crystal & theory & Pt-S distance to the leaving ligand in the reactant [Å] & total Wiberg-Mayer bond order to the leaving ligand & relaxed force constant of the bond that breaks [N/m] & Bader charge on the leaving ligand in the reactant [e] & electronic dissociation energy to unrelaxed fragments [kJ/mol] \\
\hline
gas-phase reaction Pt(CO)3(SMe2) → Pt(CO)3 + Me2S & PBE0-D3(BJ) & 2.541 & 0.17 & 46 & 0.19 & 84 \\